Simulation summary

1. Ti2TaWN2 [P4mm]: PET-MAD-S 1.6 (machine-learned potential) (remark: without LO-TO splitting) highest zone-center phonon 557 cm⁻¹
2. ordered VW₀.₅Mo₀.₅Si₂ [#25]: DFT-PBEsol phonon-limited resistivity at 300 K 23.8 μΩ cm
3. RbAg3Te2 [P-3m1]: r2SCAN+D4 (remark: without LO-TO splitting) highest zone-center phonon 227 cm⁻¹
4. Sc₂HgSe₂Te₂ [#5], +3% biaxial strain parallel to (001): DFT-PBEsol (remark: without LO-TO splitting) highest zone-center phonon 270 cm⁻¹
5. CdZn₅MgSe₇ [#8]: rev-vdW-DF2 (remark: doubtful: it includes the strain energy of another functional's geometry) formation energy -0.74 eV per atom
6. Ga₂Zn₂MgO₆ [#160]: DFT-PBEsol calculated band gap 1.41 eV
7. AcCsSeTe [#160], -2.4% axial strain in the [0001] direction: DFT-PBEsol energy relative to the unstrained cell 2.504 meV/atom, uniaxial stress, positive in tension -0.808 GPa
8. Al₂NiAg₃La₂ [#156]: DFT-PBEsol formation energy -0.32 eV per atom
9. TiHf₂Sb [#123]: PBEsol+SOC magnetic moment 0.12 μB per atom
10. HgCoC₄N₄Se₃S [#1]: r2SCANh calculated band gap 2.93 eV
11. AlIrRuTi [#216]: r2SCAN+rVV10 volume 13.9 Å³ per atom
12. IrCoLuGe₂ [#119]: PET-OMat-S (machine-learned potential) formation energy -0.62 eV per atom
13. In₅Pd₂Sr [#71]: DFT-PBEsol density 7.882 g/cm³, mean distance to the nearest neighbour 2.760 Å, lattice constant a 4.294 Å, lattice constant b 8.014 Å, lattice constant c 10.71 Å, mean distance from the Pd site to its 7 nearest neighbours 2.763 Å
14. IrRh3 [Pmmm]: OFR2 formation energy -0.02 eV per atom
15. Au₂TlRbI₄ [#23]: DFT-PBEsol elastic Debye temperature 68.11 K
16. Cu₂SiCl₆ [#146]: rVV10 elastic constant C33 36.85 GPa, elastic constant C44 4.10 GPa, Poisson's ratio (Hill average) 0.342
17. Al₄NiPdY₂ [#38]: DFT-PBEsol volume 18.0 Å³ per atom
18. ordered Zn₀.₂₅Hg₀.₇₅Se [#38]: DFT (r2SCAN) density 6.994 g/cm³, mean distance to the nearest neighbour 2.561 Å, lattice constant a 4.272 Å, lattice constant b 10.67 Å, lattice constant c 10.24 Å, mean distance from Hg to its 4 nearest neighbours 2.673 Å
19. Sc2InYN4 [Cmmm]: TPSS (remark: doubtful: it includes the strain energy of another functional's geometry) formation energy -1.35 eV per atom
20. ordered CuZn₀.₅Cd₀.₅VO₄ [#12], +3% biaxial strain parallel to (001): hybrid DFT (HSE06) calculated smallest direct gap 2.705 eV
21. VW₂Si₂Ge [#65], same cell size and shape as Ti₂VSi₂Ge: vdW-DF-cx density of states within about 0.2 eV of the Fermi level 0.683 states/eV per atom
22. In₂Co₂Sr [#139], same cell size and shape as SrIr₂In₂: AM05 density of states within about 0.2 eV of the Fermi level 1.396 states/eV per atom, spin polarisation near the Fermi level -56.14 %, largest spin moment on one atom 1.074 μB
23. In₃Sc₂Ca [#123]: DFT-PBEsol resistivity times mean free path, ρλ (in the basal plane) 15.99 10⁻¹⁶ Ω m², resistivity times mean free path, ρλ (along c) 33.16 10⁻¹⁶ Ω m², Poisson's ratio (Hill average) 0.324
24. ordered Ba₀.₅Ca₀.₅InAlTe₄ [#89]: DFT-PBEsol volume 33.9 Å³ per atom
25. PdAg₃ [#221]: hybrid DFT (HSE06) (remark: without LO-TO splitting) highest zone-center phonon 173 cm⁻¹
26. Pb₂CuP₃ [#44]: vdW-DF2 volume 27.9 Å³ per atom
27. LuLa₃S₄F₄ [#44]: r2SCAN+D4 hole mass (harmonic mean over directions) 0.562 m_e
28. AuRb₂Cl [#63], -1.2% axial strain in the [010] direction: DFT-PBEsol energy relative to the unstrained cell 0.381 meV/atom, uniaxial stress, positive in tension -0.296 GPa
29. WSSe [#160], under 6 GPa pressure: r2SCAN+D3(BJ) change in volume -8.487 %
30. zinc-blende CdS [F-43m], +2.4% uniaxial strain along [111]: DFT-PBEsol energy relative to the unstrained cell 3.103 meV/atom, uniaxial stress, positive in tension 1.713 GPa
31. ScZrSnC [P-3m1]: r2SCAN-L density of states within about 0.2 eV of the Fermi level 0.447 states/eV per atom
32. InAuNi₂ [#123]: DFT-PBEsol (remark: doubtful) mean Fermi velocity 3.784 10⁵ m/s